Simulation summary

We ran r2SCAN on an O atom (bonded to 1 In and 2 Ga; 3.66 Å from the defect) at an O vacancy holding one H (charge +1; as H on metal; the missing O was bonded to 3 Ga; nearest metals Ga at 1.9 Å, Ga at 2.2 Å, Ga at 2.5 Å, Ga at 3.4 Å and Ga at 3.4 Å) in a-In-Ga-O (cation ratio In:Ga = 1:5) (remark: such values missed their lab check; a learned potential made the glass; includes a lasting rearrangement of the glass) and found that its ¹⁷O quadrupolar coupling constant C_Q is 5.79 MHz and its electric field gradient asymmetry parameter is 0.07. We ran r2SCAN on an O atom (bonded to 1 In and 2 Zn; 3.65 Å from the defect) at interstitial H (charge -1; as a hydroxyl; nearest metals Zn at 2.4 Å, Ga at 2.6 Å, In at 2.7 Å, In at 2.8 Å and Ga at 3.0 Å) in amorphous InGaZnO_x (In/Ga/Zn molar ratio 2/3/1) (remark: such values missed their lab check; a learned potential made the glass; it may ionize in a larger cell; metals trap two of the electrons, and in HSE06 such forms are almost never as stable as charge +1) and found that its ¹⁷O quadrupolar coupling constant C_Q is 3.82 MHz and its electric field gradient asymmetry parameter is 0.31. When an O atom (bonded to 2 In and 2 Zn; 2.86 Å from the defect) at an O vacancy holding two H (charge +2; as one H on metal and a hydroxyl; the missing O was bonded to 4 Zn; nearest metals Zn at 1.9 Å, Zn at 1.9 Å, Zn at 2.0 Å, Zn at 2.0 Å and Ga at 3.6 Å) in amorphous InGaZnO_x (In/Ga/Zn molar ratio 5/1/6) is calculated with LAK on r²SCAN geometries (remark: such values missed their lab check; a learned potential made the glass; the sign means little, as η is near 1), the ¹⁷O quadrupolar coupling constant C_Q is 4.11 MHz. When an O atom (bonded to 3 Ga at 1.87 to 1.95 Å) (the higher in coupling of 2 such) in a-Ga-Zn-O (cation ratio Ga:Zn = 5:1) (defect-free quenched configuration #3) is calculated with r2SCAN (remark: such values missed their lab check; a learned potential made the glass), the ¹⁷O quadrupolar coupling constant C_Q is 4.81 MHz and the electric field gradient asymmetry parameter is 0.38. When an O atom (bonded to 1 In, 1 Ga and 1 Zn; 3.18 Å from the defect) at an O vacancy (charge 0; the missing O was bonded to 1 In, 1 Ga and 1 Zn; nearest metals Ga at 1.5 Å, In at 1.6 Å, Zn at 2.2 Å, Ga at 3.3 Å and Ga at 3.6 Å) in amorphous InGaZnO_x (In/Ga/Zn molar ratio 1/4/1) is calculated with r2SCAN (remark: such values missed their lab check; a learned potential made the glass), the ¹⁷O quadrupolar coupling constant C_Q is 6.00 MHz and the electric field gradient asymmetry parameter is 0.11. We ran LAK on r²SCAN geometries on an O atom (bonded to 2 In and 2 Zn; 2.72 Å from the defect) (the higher in coupling of 2 such) at an O vacancy holding two H (charge 0; as two H on metals; the missing O was bonded to 3 In and 1 Zn; nearest metals Zn at 2.3 Å, In at 2.3 Å, In at 2.4 Å, In at 2.5 Å and In at 3.0 Å) in amorphous In-Ga-Zn oxide (In:Ga:Zn = 1:3:6) (remark: such values missed their lab check; a learned potential made the glass) and found that its ¹⁷O quadrupolar coupling constant C_Q is 3.02 MHz. When an O atom (bonded to 2 Ga and 1 Zn; to 2 Ga and 2 Zn without the defect; 3.65 Å from the defect) at interstitial H (charge +1; as a hydroxyl; nearest metals Ga at 2.3 Å, Zn at 2.6 Å, Zn at 2.6 Å, Ga at 3.1 Å and Zn at 3.1 Å) in a-Ga-Zn-O (cation ratio Ga:Zn = 2:1) is calculated with HSE06 on r²SCAN geometries (remark: such values missed their lab check; a learned potential made the glass), the ¹⁷O quadrupolar coupling constant C_Q is -4.85 MHz. When an O atom (bonded to 3 In and 1 Ga; 2.83 Å from the defect) at two interstitial H from a split H2 (charge 0; as one H on metal and a hydroxyl; the metals nearest to either H are In at 1.7 Å, Ga at 2.5 Å, In at 2.7 Å, In at 2.8 Å and In at 3.0 Å) in amorphous In-Ga oxide (In:Ga = 2:1) is calculated with LAK on r²SCAN geometries (remark: such values missed their lab check; a learned potential made the glass), the ¹⁷O quadrupolar coupling constant C_Q is -1.41 MHz.